First-principles data

[r²SCAN+rVV10] Ag1 Br5 Ga1 Li1 (space group C2/c): Ag 4d electron count per atom (filled states) = 9.9, barycentre of the filled part of the Ag 4d band referenced to the valence band edge E_v = -1.82 eV, Ga 4s electron count per atom (filled states) = 1.0, barycentre of the filled part of the Ga 4s band referenced to the valence band edge E_v = -7.69 eV, Ga 4p electron count per atom (filled states) = 1.6, Br 4p electron count per atom (filled states) = 5.4
[r2SCAN meta-GGA] Al6 Fe6 Hf1 (space group Immm) (remark: metallic, and in good metals electrons carry most of the heat): Pugh's ratio B/G = 1.35, longitudinal acoustic velocity = 6.44 km/s, shear wave velocity = 3.93 km/s, average speed of sound = 4.34 km/s, Θ_D = 542 K, minimum lattice thermal conductivity = 1.4 W/m·K
[r²SCAN+rVV10] Br4 K2 Na1 Tl1 (space group P2/m): effective mass of holes at 5° to the ab-plane normal = 0.86 m₀, m*_h,b = 3.3 m₀, hole effective mass at 5° from the a axis = 4.2 m₀
[r2SCAN meta-GGA] Ga3 Hf2 Zn3 (space group Pmmm): Re(ε) at 633 nm = 16, Im(ε) at 633 nm = 24
[r2SCAN meta-GGA] Y3Ag3Ga8 (space group Immm): Ga 4p electron count per atom (filled states) = 2.3, normalized first moment of the occupied Ga 4p projected density of states about E_F = -3.76 eV
[r2SCAN meta-GGA] Hf4 Ta1 Zn3 (space group P4/mmm): magnetization M = 0.00 μ_B/atom
[r²SCAN+rVV10] Ba3 La1 Se4 (space group Cmmm): elastic shear modulus = 27.2 GPa, Young's modulus of elasticity = 68.6 GPa, lateral contraction ratio ν = 0.26, mass per unit volume = 5.37 g/cc, bulk modulus = 48.3 GPa, universal anisotropy index (5G_V/G_R + K_V/K_R − 6) = 1.5
[r²SCAN+rVV10 shifted to the HSE06 gap] Ag1 Br6 Sr1 (space group P-1): refractive index at 589 nm at 35° to the c axis = 1.94, refractive index at 589 nm for light polarized at 35° to a = 1.91, refractive index at 589 nm nearly normal to the ac plane = 2.72
[r2SCAN meta-GGA] Cu3 Sc1 Zn9 (space group C2/m): reflectance (λ = 450 nm) = 54 %, reflectance (λ = 550 nm) = 55 %, reflectance (λ = 633 nm) = 65 %, reflectance (λ = 650 nm) = 67 %
[r2SCAN meta-GGA] Ga1 Hf2 Pd2 Sb1 (space group I-42d): average partial charge on hafnium by Bader partitioning = 1.74 e, average partial charge on palladium by Bader partitioning = -1.46 e, average partial charge on gallium by Bader partitioning = -0.15 e, average partial charge on antimony by Bader partitioning = -0.41 e
[r2SCAN meta-GGA] F8 Np1 Rb2 Tl1 (space group I-4m2), 237Np Mössbauer resonance: isomer shift (IS) at the Np site relative to NpAl2 = -34 mm/s
[r2SCAN meta-GGA] F1 La3 O8 Si2 (space group C2/c): average partial charge on lanthanum by Bader partitioning = 2.27 e, average partial charge on silicon by Bader partitioning = 3.30 e, average partial charge on oxygen by Bader partitioning = -1.57 e, average partial charge on fluorine by Bader partitioning = -0.83 e
[r²SCAN+rVV10] K3Cr2VTe6 (space group C2/m): Te 5s electron count per atom (filled states) = 1.8, normalized first moment of the occupied Te 5s projected density of states about E_F = -10.89 eV, Te 5p electron count per atom (filled states) = 4.8, normalized first moment of the occupied Te 5p projected density of states about E_F = -2.49 eV
[r2SCAN meta-GGA] As1 Ba2 In2 Sn2 (space group C2/m): second-order elastic constant C46 = 4.1 GPa
[r²SCAN+rVV10] Cr1 K1 P2 S6 Se1 (space group C2): ΔE to next VB (same spin) = 0.04 eV
[r²SCAN+U] Ca1 Mo1 O3 (space group C2/c): V_zz at the Ca nucleus = -3.25 ×10²¹ V/m², asymmetry parameter of the electric field gradient at Ca = 0.67, Ca quadrupolar coupling magnitude = 3.21 MHz, maximum calcium nuclear quadrupole resonance (NQR) frequency = 0.655 MHz
[r2SCAN meta-GGA] Ca3 Ga3 Ge3 O14 (space group P321): density of states at the Fermi energy = 0.32 per eV per atom
[HSE06 hybrid DFT] Be2 F8 Rb1 Y1 (space group C2/m): calculated bandgap = 8.88 eV
[r²SCAN+U+rVV10] Br5 Mn1 Rb2 (space group I4mm): formation energy from the elements = -1.46 eV per atom
[r2SCAN meta-GGA] B4 Ba5 F2 O12 Zn2 (space group C2/c): V_zz at the Zn nucleus = -3.16 ×10²¹ V/m², asymmetry parameter of the electric field gradient at Zn = 0.51, Zn quadrupolar coupling magnitude = 9.33 MHz, maximum zinc nuclear quadrupole resonance (NQR) frequency = 2.68 MHz, V_zz at the F nucleus = 1.18 ×10²¹ V/m², asymmetry parameter of the electric field gradient at F = 0.23
[r2SCAN meta-GGA] Cu1 Ga1 Ir1 Mn1 (space group F-43m): reflectance (λ = 450 nm) = 59 %, reflectance (λ = 550 nm) = 60 %, reflectance (λ = 633 nm) = 55 %, reflectance (λ = 650 nm) = 54 %
[r²SCAN+U] Co1 K2 O8 Si3 (space group P1): average partial charge on potassium by Bader partitioning = 0.88 e, average partial charge on cobalt by Bader partitioning = 1.39 e, average partial charge on silicon by Bader partitioning = 3.32 e, average partial charge on oxygen by Bader partitioning = -1.64 e
[r2SCAN meta-GGA] YCo2Sb2 (space group P4/nmm): Re(ε) at 633 nm = 2.5, Im(ε) at 633 nm = 15
[r²SCAN+rVV10] ordered Ba0.5Sr0.5RhSi (space group P4mm) (remark: metallic, and in good metals electrons carry most of the heat): Pugh's ratio B/G = 1.41, longitudinal acoustic velocity = 3.80 km/s, shear wave velocity = 2.29 km/s, average speed of sound = 2.54 km/s, Θ_D = 255 K, minimum lattice thermal conductivity = 0.53 W/m·K